{"formula": "SrScSb", "sg": "#139", "case": "neutral Sb-on-Sc antisite defect (SbSc), 30-atom cell", "xc": "DFT-PBEsol", "N(E) within ~0.4 eV of E_F [states/eV per atom]": 0.909}
{"formula": "Mg4FeRh5", "sg": "#123", "xc": "DFT-PBEsol", "net spin moment [Bohr magnetons per atom]": 0.44}
{"formula": "(100) In3Sn surface", "sg": "#139", "case": "4.7 Å film", "xc": "DFT-PBEsol", "workfunction [eV]": 4.21}
{"formula": "MnFe2Co4Pd2", "sg": "#156", "case": "Ni-on-Pd substitution (NiPd) (site 2 of 2), 12.5% Ni", "xc": "DFT-PBEsol", "remark": "doubtful", "N(E) within ~0.4 eV of E_F [states/eV per atom]": 1.234, "spin polarization near E_F [%]": -35.06, "net spin magnetization integrated over the cell [μB]": 43.41, "maximum spin magnetic moment on a single atom [μB]": 2.676}